First-principles data

interstitially B-doped Σ9 (114)[1-10] symmetric tilt GB of bcc Mo, 0 K tensile test normal to the GB at fixed cross section, one B solute per 0.21 nm² of GB, bicrystal model with 36 sites, 4.5 Å smallest width and 14 Å GB spacing, elongation relative to the clean bicrystal, tension positive by RPBE (remark: not fully relaxed) -> normal stress σ_n (ε = 24%) 24.5 GPa